{"formula": "Nb₂Te₉", "sg": "P1̄", "xc": "r2SCAN+rVV10", "hole effective mass along a direction 11° from [011] [mₑ]": 1.6, "hole effective mass along a direction 23° from [101̄] [mₑ]": 3.8, "hole effective mass along a direction 8° from [11̄1] [mₑ]": 4.4}
{"formula": "CaCu₆Ga₁₂", "sg": "R3̄m", "xc": "r²SCAN", "mean atoms-in-molecules (AIM) basin volume for Ca [Å3]": 15.4, "mean atoms-in-molecules (AIM) basin volume for Cu [Å3]": 14.4, "mean atoms-in-molecules (AIM) basin volume for Ga [Å3]": 17.2}
{"formula": "BaLaTi₂O₅", "sg": "P4/mmm", "xc": "HSE", "calculated E_g [eV]": 0.00}
{"formula": "Ti5Mn4Ag", "sg": "P4/mmm", "xc": "r²SCAN", "reflectivity (450 nm) [%]": 50, "reflectivity (550 nm) [%]": 53, "reflectivity (633 nm) [%]": 51, "reflectivity (650 nm) [%]": 51}
{"formula": "TlNpO₂(CO₃)", "sg": "P6₃/mmc", "xc": "HSE", "calculated E_g [eV]": 4.04}
{"formula": "MgHfZr2C", "sg": "P4/mmm", "xc": "r²SCAN", "real part of the dielectric constant at a wavelength of 633 nm": 4.0, "ε_2 at 633 nm": 18}
{"formula": "LiNbSiO₅", "sg": "C2/c", "xc": "r²SCAN", "splitting of the top two valence bands [eV]": 0.15}
{"formula": "Ba₂Au₂Al", "sg": "C2/m", "xc": "r²SCAN", "remark": "metallic, and in good metals electrons carry most of the heat", "bulk-to-shear modulus ratio": 2.98, "v_l [km s⁻¹]": 2.44, "speed of sound (transverse waves) [km s⁻¹]": 1.17, "v_m [km s⁻¹]": 1.32, "Θ_D [K]": 126, "minimum lattice thermal conductivity κ_min [W/(m K)]": 0.27}
{"formula": "Y3IrPd2", "sg": "Cmmm", "xc": "r²SCAN", "intraband plasma frequency [eV]": 5.13, "root-mean-square Fermi velocity [×10⁵ m/s]": 6.40, "bulk resistivity × electron mean free path [×10⁻¹⁶ Ω m²]": 12.4, "smallest principal plasma frequency [eV]": 4.98, "largest intraband plasma frequency [eV]": 5.37, "electrical resistivity times electron mean free path (ρ·λ) for transport along the best axis [×10⁻¹⁶ Ω m²]": 11.4}
{"formula": "SrMg3In9", "sg": "C2/m", "xc": "r²SCAN", "ρλ along the worst axis [×10⁻¹⁶ Ω m²]": 15.2}
{"formula": "YPt₇Sn₂P₂", "sg": "I4/mmm", "xc": "r²SCAN", "density of states at the Fermi energy [per eV per atom]": 0.30}
{"formula": "CaAgAuGa₂", "sg": "Imm2", "xc": "r²SCAN", "bare intraband plasma frequency ħω_p [eV]": 5.94, "minimum unscreened plasma energy over polarizations [eV]": 5.55, "lowest volume plasmon energy E_p [eV]": 11.50, "plasmonic quality factor −ε_1/ε_2 at 633 nm": 0.40, "fraction of incident sunlight absorbed by an opaque specimen [%]": 33, "visible transmittance T_vis at a film thickness of 10 nm [%]": 24}